HSE06 ΔSCF predicts that an O atom (bonded to 3 Al at 1.74 to 1.89 Å; 2.5 Å from the defect's centre; 5.1 Å into the amorphous Al2O3 from the interface) at an O vacancy (charge 0; 5.2 Å into the amorphous Al2O3 from the interface) in a stack of amorphous Al2O3 on an amorphous InGa3Zn2O8 substrate (remark: atoms' shifts narrowly missed their lab check; one small model of the interface) has an O 1s core-electron binding energy shift (ΔCEBE), zeroed at the interior average of the amorphous Al2O3 film without the defect of -0.75 eV. HSE06 ΔSCF on r2SCAN geometries gives an O atom (neighbours Ga at 1.85 Å (which has 4 O), Zn at 1.90 Å (3 O), In at 2.15 Å (5 O); 2.75 Å from the defect) at an O vacancy holding one H (charge +1; as H on metal; the missing O was bonded to 1 In, 1 Ga and 1 Zn; nearest metals Ga at 1.9 Å, Zn at 1.9 Å, In at 2.2 Å, Ga at 3.5 Å and Ga at 3.5 Å) in amorphous InGaZnO4 (cooled at 3 K/ps) (remark: not checked against measurements; a learned potential made the glass; without the cell's charged background, about 0.2 eV higher per unit of positive charge) an O 1s core-level binding energy shift relative to the O average in the defect-free film of 0.41 eV. LAK ΔSCF on r2SCAN geometries predicts that an O atom (neighbours Ga at 1.89 Å (which has 5 O), In at 2.06 Å (5 O), In at 2.20 Å (5 O); 2.24 Å from the defect) at an O vacancy holding one H (charge -1; as H on metal; the missing O was bonded to 2 In and 1 Ga; nearest metals Ga at 1.9 Å, In at 2.3 Å, In at 2.3 Å, In at 3.3 Å and In at 3.5 Å) in a-InGaZnO (In:Ga:Zn = 3:2:1) (remark: not checked against measurements; a learned potential made the glass; it may ionize in a larger cell; metals trap two of the electrons, and in HSE06 such forms are almost never as stable as charge +1; without the cell's charged background, about 0.2 eV higher per unit of positive charge) has an O 1s core-level binding energy shift relative to the O average in the defect-free film of -0.49 eV. HSE06 ΔSCF on r2SCAN geometries predicts that an O atom (neighbours Ga at 1.88 Å (which has 4 O), In at 2.17 Å (5 O), In at 2.19 Å (6 O), In at 2.29 Å (6 O)) in amorphous oxide of In and Ga in the atomic ratio 3:1 (quenched structure 5, no defects) (remark: not checked against measurements; a learned potential made the glass) has an O 1s core-level binding energy shift relative to the O average in the defect-free film of 0.60 eV. r2SCAN ΔSCF predicts that S on O's site next to a vacancy of O in monoclinic HfO2 in P21/c (charge -2, on the O site with 3 Hf at 2.04 to 2.14 Å, atom: O with 4 Hf at 2.02 to 2.37 Å and 1 S at 2.54 Å, 2.5 Å from the defect) (remark: such values missed their lab check) has an oxygen 1s core-electron binding energy minus its value at the same site in the defect-free lattice of -0.78 eV, an O 1s core-level binding energy shift relative to the average over O sites in the perfect crystal of -0.54 eV, an initial-state O 1s binding-energy shift with respect to the corresponding site in the pristine crystal of -0.67 eV and a screening contribution to the O 1s binding-energy shift with respect to the corresponding site in the pristine crystal of -0.11 eV. LAK ΔSCF on r2SCAN geometries gives an O atom (neighbours Zn at 1.93 Å (which has 2 O), Zn at 1.95 Å (4 O), Zn at 1.98 Å (4 O), Zn at 2.04 Å (4 O); 2.88 Å from the defect) at an O vacancy holding one H (charge -1; as H on metal; the missing O was bonded to 1 Ga and 3 Zn; nearest metals Zn at 1.5 Å, Ga at 1.7 Å, Zn at 2.0 Å, Zn at 2.3 Å and Ga at 3.4 Å) in amorphous In-Ga-Zn oxide (In:Ga:Zn = 1:3:6) (remark: not checked against measurements; a learned potential made the glass; metals trap two of the electrons, and in HSE06 such forms are almost never as stable as charge +1; without the cell's charged background, about 0.2 eV higher per unit of positive charge) an O 1s core-level binding energy shift relative to the O average in the defect-free film of -0.98 eV. HSE06 ΔSCF predicts that an O atom (bonded to 3 Al at 1.75 to 1.93 Å; 1.2 Å from the defect's centre; 3.1 Å into the amorphous Al2O3 from the interface) at an O vacancy (charge +2; 3.1 Å into the amorphous Al2O3 from the interface) in a stack of amorphous HfO2 on an amorphous Al2O3 substrate (remark: atoms' shifts narrowly missed their lab check; one small model of the interface; atoms move off their sites; the defect has rebonded away from its first site) has an O 1s core-electron binding energy shift (ΔCEBE), zeroed at the interior average of the amorphous Al2O3 film without the defect of 1.15 eV. HSE06 ΔSCF predicts that an O atom (bonded to 4 Al at 1.82 to 2.04 Å; 4.3 Å from the defect's centre; 5.4 Å into the amorphous Al2O3 from the interface) at an O vacancy (charge +2; 3.7 Å into the amorphous Al2O3 from the interface) in a stack of amorphous Al2O3 on amorphous SiO2 (remark: atoms' shifts narrowly missed their lab check; one small model of the interface; includes a wider rearrangement of the stack) has an O 1s BE shift vs. the same atom without the defect of 1.39 eV. r2SCAN ΔSCF on HSE06 geometries predicts that an O atom (bonded to 1 Si at 1.63 Å and 1 Zr at 1.94 Å with an angle of 130°; 3.1 Å from the defect's centre; 2.2 Å into the amorphous SiO2 from the SiO2/Hf0.5Zr0.5O2 interface nearest the channel's lower face) at interstitial H (charge -1; 2.5 Å into the amorphous SiO2 from the SiO2/Hf0.5Zr0.5O2 interface nearest the channel's lower face) in a stack of Hf0.5Zr0.5O2-on-SiO2 dielectric stack on the (001) surface of silicon (remark: atoms' shifts narrowly missed their lab check; one small model of the interface; atoms move off their sites; a final state kept from drawing electrons into an empty level) has an O 1s BE shift vs. the same atom without the defect of 0.03 eV. HSE06 ΔSCF on r2SCAN geometries gives an O atom (neighbours Ga at 1.92 Å (which has 5 O), Zn at 2.03 Å (4 O), In at 2.19 Å (4 O), In at 2.27 Å (6 O); 2.66 Å from the defect) at an O vacancy holding two H (charge 0; as two H on metals; the missing O was bonded to 1 In, 1 Ga and 1 Zn; nearest metals Ga at 1.7 Å, Zn at 2.1 Å, In at 2.2 Å, Zn at 3.4 Å and Ga at 3.5 Å) in a-InGaZnO (In:Ga:Zn = 2:1:2) (remark: not checked against measurements; a learned potential made the glass) an O 1s core-level binding energy shift relative to the O average in the defect-free film of 0.30 eV. PBEsol ΔSCF on HSE06 geometries predicts that an O atom (bonded to 1 H at 0.96 Å and 2 Al at 1.82 to 1.98 Å; bonded to the added H; 3.2 Å into the amorphous Al2O3 from the interface at the Si face (0001) of 4H-SiC) at interstitial H (charge +1; 4.0 Å into the amorphous Al2O3 from the interface at the Si face (0001) of 4H-SiC) in a stack of Al2O3/4H-SiC(0001) (remark: atoms' shifts narrowly missed their lab check; one small model of the interface) has an O 1s BE shift vs. the same atom without the defect of 3.33 eV, a contribution of initial-state effects to the oxygen 1s XPS shift compared with the same atom without the defect of 2.66 eV and a final-state (screening) contribution to the O 1s binding energy shift relative to the same atom in the defect-free structure of 0.67 eV. PBEsol ΔSCF on r2SCAN geometries gives the Ge-In pair (GeGa–InGa) in monoclinic Ga2O3 (charge +1, on the Ga site with 4 O at 1.84 to 1.87 Å and the Ga site with 6 O at 1.94 to 2.07 Å, atom: O with 1 Ge at 1.76 Å, 1 Ga at 1.87 Å and 1 In at 2.13 Å, 1.8 Å from the defect) (remark: such values missed their lab check) an oxygen 1s core-electron binding energy minus its value at the same site in the defect-free lattice of 0.96 eV and an O 1s core-level binding energy shift relative to the average over O sites in the perfect crystal of 1.07 eV. HSE06 ΔSCF on r2SCAN geometries predicts that an O atom (neighbours Ga at 1.85 Å (which has 4 O), In at 2.08 Å (6 O), In at 2.14 Å (5 O), In at 2.59 Å (5 O)) in a-InGaZnO (In:Ga:Zn = 3:1:1) (quenched structure 8, no defects) (remark: not checked against measurements; a learned potential made the glass) has an O 1s core-level binding energy shift relative to the O average in the defect-free film of 0.69 eV. PBEsol ΔSCF on r2SCAN geometries gives an O atom (bonded to 1 Al at 1.89 Å, 3 Zr at 2.19 to 2.38 Å and 1 Ti at 2.23 Å; bonded to the added Al; 2.2 Å into the monoclinic ZrO2(010) from the electrode's outer plane) at Al on N's site (2.4 Å into the monoclinic ZrO2(010) from the electrode's outer plane) in a stack of m-phase ZrO2(010) film between TiN(001) contacts (remark: atoms' shifts narrowly missed their lab check; one small model of the interface; the stack has a lower, rebuilt form; includes a wider rearrangement of the stack; atoms move off their sites; the stack's own moments are left out) an O 1s BE shift vs. the same atom without the defect of 0.57 eV, a contribution of initial-state effects to the oxygen 1s XPS shift compared with the same atom without the defect of 0.67 eV and a final-state (screening) contribution to the O 1s binding energy shift relative to the same atom in the defect-free structure of -0.10 eV. LAK ΔSCF on r2SCAN geometries predicts that an O atom (neighbours In at 2.01 Å (which has 5 O), In at 2.08 Å (6 O); 3.85 Å from the defect) at an O vacancy (charge +2; the missing O was bonded to 2 In and 1 Ga; nearest metals Ga at 1.3 Å, In at 2.4 Å, In at 2.5 Å, Zn at 2.9 Å and In at 3.3 Å) in a-InGaZnO (In:Ga:Zn = 10:1:1) (remark: not checked against measurements; a learned potential made the glass; includes a lasting rearrangement of the glass; without the cell's charged background, about 0.2 eV higher per unit of positive charge) has an O 1s core-level binding energy shift relative to the O average in the defect-free film of -1.03 eV. LAK ΔSCF on r2SCAN geometries gives an O atom (of a hydroxyl; neighbours Ga at 2.12 Å (which has 5 O), In at 2.19 Å (6 O), In at 2.29 Å (6 O); H at 0.986 Å; 0.99 Å from the defect) at interstitial H (charge +1; as a hydroxyl; nearest metals Ga at 2.7 Å, Ga at 2.7 Å, In at 2.8 Å, In at 2.8 Å and In at 3.0 Å) in a-InGaZnO (In:Ga:Zn = 4:1:1) (remark: a learned potential made the glass; without the cell's charged background, about 0.2 eV higher per unit of positive charge) an O 1s core-level binding energy shift relative to the O average in the defect-free film of 1.22 eV. HSE06 ΔSCF predicts that an O atom (bonded to 1 Si at 1.60 Å and 1 Ga at 1.83 Å with an angle of 124°; 3.6 Å from the defect's centre; 0.7 Å into the amorphous SiO2 from the interface) at an N vacancy with added 2 H (charge +1; 0.3 Å into the amorphous SiO2 from the interface) in a stack of SiO2 layer on the (1-100) surface of GaN (remark: atoms' shifts narrowly missed their lab check; one small model of the interface; atoms move off their sites; a lower structure may be missing) has an O 1s BE shift vs. the same atom without the defect of 0.45 eV. r2SCAN ΔSCF predicts that the Al-Ti pair (AlHf–TiHf) in ordered Hf0.5Zr0.5O2 in Pc, monoclinic (polar orthorhombic phase, Hf and Zr in alternate (001) planes, charge -1, atom: O with 1 Al at 2.01 Å, 2 Zr at 2.14 to 2.30 Å and 1 Ti at 2.26 Å, 2.0 Å from the defect) (remark: such values missed their lab check) has an oxygen 1s core-electron binding energy minus its value at the same site in the defect-free lattice of -0.58 eV, an O 1s core-level binding energy shift relative to the average over O sites in the perfect crystal of -0.37 eV, an initial-state O 1s binding-energy shift with respect to the corresponding site in the pristine crystal of -0.43 eV and a screening contribution to the O 1s binding-energy shift with respect to the corresponding site in the pristine crystal of -0.15 eV. PBEsol ΔSCF on r2SCAN+rVV10 geometries gives an O atom (in HO4Ru; bonded to Ru, and to Si of the surface; O-Ru 1.99 Å, O-surface Si 1.63 Å) of reacted RuO4 (split into HO3Ru (with H from the slab, on Si) and O (on Si)) on Si(110), with one H on each top Si atom (coverage 0.80 per nm²) (remark: not checked against measurements; other products may be lower) an E_B(O 1s) − E_B(O 1s, O bonded to Ru in RuO4 gas) of -5.47 eV. r2SCAN ΔSCF gives the Na-Zn pair (NaCu–ZnCu) in Cu2O in Pn-3m, cubic (charge +1, atom: O with 1 Zn at 1.83 Å, 2 Cu at 1.83 Å and 1 Na at 2.12 Å, 1.8 Å from the defect) (remark: such values missed their lab check) an O 1s binding energy shift with respect to the pristine bulk of 0.04 eV, an initial-state component of the oxygen 1s XPS chemical shift, referenced to the defect-free host of 0.02 eV and a final-state term of the O 1s CLS (referenced to the defect-free bulk) of 0.02 eV. HSE06 ΔSCF on r2SCAN geometries gives an O atom (neighbours Zn at 1.90 Å (which has 4 O), Zn at 2.02 Å (4 O), In at 2.11 Å (6 O), In at 2.20 Å (6 O)) in amorphous In-Ga-Zn oxide (In:Ga:Zn = 1:1:2) (defect-free, quenched sample 7) (remark: not checked against measurements; a learned potential made the glass) an O 1s core-level binding energy shift relative to the O average in the defect-free film of -0.13 eV. r2SCAN ΔSCF gives the Ca-Si pair (CaAl–SiAl) in corundum (Al2O3) (charge -2, atom: O with 1 Si at 1.67 Å, 2 Al at 1.83 to 2.02 Å and 1 Ca at 2.13 Å, 1.7 Å from the defect) (remark: such values missed their lab check) an O 1s binding energy shift with respect to the pristine bulk of -0.68 eV, an initial-state component of the oxygen 1s XPS chemical shift, referenced to the defect-free host of -0.53 eV and a final-state term of the O 1s CLS (referenced to the defect-free bulk) of -0.15 eV. LAK ΔSCF on r2SCAN geometries gives an O atom (neighbours Ga at 1.86 Å (which has 4 O), Ga at 1.90 Å (5 O), In at 2.10 Å (6 O)) in amorphous oxide of In and Ga in the atomic ratio 1:1 (quenched structure 7, no defects) (remark: not checked against measurements; a learned potential made the glass) an O 1s core-level binding energy shift relative to the O average in the defect-free film of -0.20 eV. r2SCAN ΔSCF on r2SCAN+rVV10 geometries predicts that an O atom (in CH3O; bonded to C, and to 3 Ru of the surface) of the adsorbed product of the step MeOH → OMe* + H* (MeOH dissociates at a bond to H) on (2×2)-O/Ru(0001) (0.25 ML, hcp hollow) (areal coverage of 0.99 per square nanometer) (remark: not checked against measurements; the product may have lower forms) has a core-level O 1s binding-energy shift (relative to O bonded to H and C in gaseous MeOH, after adding the adsorbate-free surface's work function) of -2.53 eV, an initial-state part of the O 1s shift (relative to O bonded to H and C in gaseous MeOH, after adding the adsorbate-free surface's work function) of 2.40 eV and a final-state (screening) part of the O 1s shift (relative to O bonded to H and C in gaseous MeOH, after adding the adsorbate-free surface's work function) of -4.93 eV. HSE06 ΔSCF on r2SCAN geometries predicts that an O atom (neighbours Zn at 1.90 Å (which has 4 O), Ga at 1.92 Å (4 O), Zn at 1.96 Å (4 O), In at 2.27 Å (6 O); 2.8 Å from the defect) at an O vacancy (charge +2; the missing O was bonded to 2 In and 1 Zn; nearest metals Zn at 2.4 Å, Zn at 2.6 Å, In at 2.7 Å, In at 3.0 Å and In at 3.1 Å) in a-InGaZnO (In:Ga:Zn = 2:1:3) (remark: not checked against measurements; a learned potential made the glass; without the cell's charged background, about 0.2 eV higher per unit of positive charge) has an O 1s core-level binding energy shift relative to the O average in the defect-free film of 0.75 eV. PBEsol ΔSCF on HSE06 geometries gives an O atom (bonded to 2 Si at 1.70 to 1.73 Å and 1 Zr at 2.27 Å; 3.7 Å from the defect's centre; 0.1 Å into the amorphous Hf0.5Zr0.5O2 from the interface) at an O vacancy (charge +2; 3.1 Å into the amorphous SiO2 from the interface) in a stack of amorphous Hf0.5Zr0.5O2 on an amorphous SiO2 substrate (remark: atoms' shifts narrowly missed their lab check; one small model of the interface; includes a wider rearrangement of the stack) an O 1s core-electron binding energy shift (ΔCEBE), zeroed at the interior average of the amorphous Hf0.5Zr0.5O2 film without the defect of 2.49 eV, an O 1s initial-state shift with respect to the average binding energy in the interior of the amorphous Hf0.5Zr0.5O2 without the defect of 1.43 eV and an O 1s CLS, screening part (ref. mean line inside defect-free a-Hf0.5Zr0.5O2) of 1.06 eV. LAK ΔSCF on r2SCAN geometries gives an O atom (neighbours Ga at 1.89 Å (which has 4 O), In at 2.21 Å (4 O), In at 2.30 Å (6 O), In at 2.35 Å (4 O); 2.48 Å from the defect) at an O vacancy holding two H (charge 0; as two H on metals; the missing O was bonded to 1 In and 2 Ga; nearest metals Ga at 2.0 Å, In at 2.1 Å, Ga at 2.5 Å, In at 3.0 Å and Ga at 3.4 Å) in a-InGaZnO (In:Ga:Zn = 2:3:1) (remark: not checked against measurements; a learned potential made the glass) an O 1s core-level binding energy shift relative to the O average in the defect-free film of 0.04 eV. HSE06 ΔSCF predicts that an O atom (bonded to 1 Al at 1.82 Å, 1 Ga at 1.89 Å and 1 In at 2.08 Å; bonded to the added Al; 3.3 Å into the amorphous InGaZn4O7 from the interface) at Al on Zn's site with added H (charge +2; 3.6 Å into the amorphous InGaZn4O7 from the interface) in a stack of amorphous HfO2 on an amorphous InGaZn4O7 substrate (remark: atoms' shifts narrowly missed their lab check; one small model of the interface) has an O 1s BE shift vs. the same atom without the defect of 1.31 eV. HSE06 ΔSCF gives an O atom (bonded to 3 Al at 1.75 to 1.87 Å; 3.7 Å from the defect's centre; 1.7 Å into the amorphous Al2O3 from the interface) at an O vacancy (charge 0; 3.0 Å into the amorphous Al2O3 from the interface) in a stack of amorphous ZrO2 on an amorphous Al2O3 substrate (remark: atoms' shifts narrowly missed their lab check; one small model of the interface) an O 1s BE shift vs. the same atom without the defect of -0.05 eV. HSE06 ΔSCF predicts that an O atom (bonded to 3 Al at 1.79 to 1.85 Å; 2.6 Å from the defect's centre; 3.0 Å into the amorphous Al2O3 from the interface) at an O vacancy (charge +2; 2.1 Å into the amorphous Al2O3 from the interface) in a stack of amorphous Al2O3 on an amorphous In3GaZn2O8 substrate (remark: atoms' shifts narrowly missed their lab check; one small model of the interface; includes a wider rearrangement of the stack; atoms move off their sites) has an O 1s BE shift vs. the same atom without the defect of 1.35 eV. HSE06 ΔSCF on r2SCAN geometries gives a hydroxyl's O at interstitial H (charge +1) in amorphous oxide of Ga and Zn in the atomic ratio 5:1 (remark: a learned potential made the glass; without the cell's charged background, about 0.2 eV higher per unit of positive charge; some sites include a lasting rearrangement of the glass) an average O 1s binding energy shift of 33 sites with respect to the O average in the defect-free film of 1.44 eV, a lowest O 1s core-level shift among 33 sites, relative to the mean O 1s binding energy of the defect-free film of 0.62 eV, a ΔBE(O 1s) relative to the O mean in the defect-free film (max of 33 sites) of 2.47 eV, a mean O 1s binding energy of the 24 sites bound to 2 Ga minus that of all O atoms in the defect-free film of 1.50 eV, a mean O 1s binding-energy shift of the 3 sites coordinated by 2 Ga and 1 Zn, referenced to the mean for O in the defect-free film of 1.31 eV and a mean O 1s binding-energy shift of the 4 sites coordinated by 1 Ga and 1 Zn, referenced to the mean for O in the defect-free film of 1.18 eV. HSE06 ΔSCF gives an O atom (bonded to 1 Si at 1.61 Å and 1 Hf at 1.99 Å with an angle of 133°; 3.3 Å from the defect's centre; 0.7 Å into the amorphous SiO2 from the interface) at interstitial H (charge -1; 2.3 Å into the amorphous SiO2 from the interface) in a stack of amorphous HfO2 on an amorphous SiO2 substrate (remark: atoms' shifts narrowly missed their lab check; one small model of the interface; includes this model's interface dipole) an O 1s core-electron binding energy shift (ΔCEBE), zeroed at the interior average of the amorphous HfO2 film without the defect of -0.40 eV.